## a-InGaZnO4 at a low density of 5.24 g/cm³, In atom (neighbours O at 2.07, 2.14, 2.16, 2.20, 2.28 and 2.60 Å; nearest metal Ga at 2.88 Å; 3.92 Å from the defect) at an O vacancy (charge +2; the missing O was bonded to 1 In, 1 Ga and 1 Zn; nearest metals Zn at 2.2 Å, Ga at 3.0 Å, Zn at 3.4 Å, In at 3.4 Å and Zn at 3.4 Å)
HSE06 on r2SCAN geometries results
remark: such values missed their lab check, which had only other elements; a learned potential made the glass; the structure isn't a minimum in HSE06; includes a lasting rearrangement of the glass; the sign means little, as η is near 1
C_Q(¹¹⁵In): -317 MHz
asymmetry parameter of the nuclear quadrupole interaction: 0.94